DFT results

Ba₂USe₂S₂ (I4/mmm); r²SCAN+rVV10; net magnetization 0.29 μB/atom
V6RuIr5 (P2/m); r2SCAN meta-GGA; net magnetization 0.00 μB/atom
V₃Te₂Se₂ (C2/m); r2SCAN meta-GGA; net magnetization 0.00 μB/atom
TiVIr2 (Cmcm); r2SCAN meta-GGA; net magnetization 0.00 μB/atom
Rb₂HgNpCl₆ (R3̄); r²SCAN+rVV10; net magnetization 0.30 μB/atom
Ti₆MnTe₂ (P6̄2m); r2SCAN meta-GGA; net magnetization 0.31 μB/atom
Ba₂UTiTe₇ (Pnma); r²SCAN+rVV10; net magnetization 0.22 μB/atom
perovskite PbRuO3 (Pnma); r2SCAN meta-GGA; net magnetization 0.40 μB/atom
Mg2MnPt9 (P4/mmm); r2SCAN meta-GGA; net magnetization 0.35 μB/atom
URe₂ (Cmcm); r2SCAN meta-GGA; net magnetization 0.55 μB/atom
TiVIrAl (F-43m); r2SCAN meta-GGA; net magnetization 0.75 μB/atom
Na₃La₃PaS₈ (R3̄m); r²SCAN+rVV10; net magnetization 0.07 μB/atom
Sc₄AsP₂ (Cmcm); r2SCAN meta-GGA; net magnetization 0.00 μB/atom
CoRhSb₂ (P3̄m1); r2SCAN meta-GGA; net magnetization 0.00 μB/atom
CoRhZnSn (F-43m); r2SCAN meta-GGA; net magnetization 0.00 μB/atom
Sc₁₁Mg₉Ag₄ (Cmmm); r2SCAN meta-GGA; net magnetization 0.00 μB/atom
MgZrNiPt (F4̄3m); r2SCAN meta-GGA; net magnetization 0.00 μB/atom
RaFe₂F₇ (P1̄); r²SCAN+U; net magnetization 0.10 μB/atom
TaNi₄B₂ (Cmmm); r2SCAN meta-GGA; net magnetization 0.09 μB/atom
Rb2GdYTe4 (P-3m1); r²SCAN+rVV10; net magnetization 0.00 μB/atom
La4Cd2TlIn (R-3m); r2SCAN meta-GGA; net magnetization 0.22 μB/atom
Mn₂SnO₄ (Pbam); r²SCAN+U; net magnetization 0.00 μB/atom [experimental value: Mn2SnO4 (inverse spinel, Fd-3m): saturation moment per atom = 0.0529 μB (low temperature, canted spins)]
UBrClF (R3m); r²SCAN+rVV10; net magnetization 0.00 μB/atom
LaRh₅Sn₂ (Immm); r2SCAN meta-GGA; net magnetization 0.00 μB/atom
RaNb₂F₁₁ (Ibam); r2SCAN meta-GGA; net magnetization 0.07 μB/atom
CuIrAsO₆ (P3̄1c); r2SCAN meta-GGA; net magnetization 0.33 μB/atom
V6CoNi (Pm-3); r2SCAN meta-GGA; net magnetization 0.00 μB/atom
Eu₃CdO (Pm3̄m); r²SCAN+rVV10; net magnetization 4.50 μB/atom
MnCoRuGa (F4̄3m); r2SCAN meta-GGA; net magnetization 0.00 μB/atom
PbCr₄Se₈ (R3̄m); r²SCAN+rVV10; net magnetization 0.81 μB/atom
NaMn2InBr6 (C2/c); r²SCAN+U+rVV10; net magnetization 0.00 μB/atom
TaV₅Mn₆ (Cmmm); r2SCAN meta-GGA; net magnetization 0.17 μB/atom